Calculated properties

Within r2SCAN+U+rVV10, Ag₂MnAuBr₆ (R3) is found to have a magnetisation of 0.19 T and a spin polarisation at Fermi level of 47 %. Ce₈VS₁₇ (C2/m) was studied in r²SCAN, where its magnetisation equals 0.059 T. Rb₂CaFeF₆ (I4/mmm) was studied in r2SCAN+U, where its magnetisation equals 0.29 T. Within r²SCAN, K₂PtPu₃O₁₂ (P1) is found to have a magnetisation of 0.072 T. Within r2SCAN+U+rVV10, RbGeVI6 (P312) is found to have a magnetisation of 0.062 T. Within r²SCAN, Ni₄PdCu (C2/m) is found to have a magnetisation of 0.53 T and a spin polarisation at Fermi level of -76 %. LaY₂Co₉ (R-3m) was studied in r²SCAN, where its magnetisation equals 0.78 T and its spin polarisation at Fermi level equals -50 %. Cu₃Mn₃Te₂O₁₆ (Cm) was studied in r2SCAN+U, where its magnetisation equals 0.087 T and its spin polarisation at Fermi level equals 100 %. Within r²SCAN, Fe₅Ni₅Cu₂ (C2/m) is found to have a magnetisation of 1.55 T and a spin polarisation at Fermi level of -54 %. BaAg2MnS4 (I222) was studied in r²SCAN, where its magnetisation equals 0.20 T and its spin polarisation at Fermi level equals 75 %. Within r2SCAN+U, Sr2CaMnO6 (Pm) is found to have a magnetisation of 0.087 T and a spin polarisation at Fermi level of -100 %. Within r2SCAN+rVV10, Tl₆TaCl₁₂ (R-3) is found to have a magnetisation of 0.016 T and a spin polarisation at Fermi level of -45 %.